RPBE//rev-vdW-DF2 gives NH$_3$ adsorbed on Ru(0001) already carrying 5.9 Cl adatoms per square nanometre (surface cell area 1.02 nm²) (remark: the same calculation in rev-vdW-DF2 missed its lab check on clean surfaces) an adsorbate binding energy (negative = attractive) of -0.87 eV and a coverage-induced change in adsorption energy from the clean surface (positive if weaker) of -0.23 eV. r2SCAN+rVV10//rev-vdW-DF2 gives HCOOH adsorbed on Mo(321) already carrying 3.6 N(CH$_3$)$_2$ adsorbates per square nanometre (surface cell area 1.11 nm²) (remark: the same calculation in rev-vdW-DF2 missed its lab check on clean surfaces) an adsorbate binding energy (negative = attractive) of -1.78 eV and a coverage-induced change in adsorption energy from the clean surface (positive if weaker) of 0.27 eV.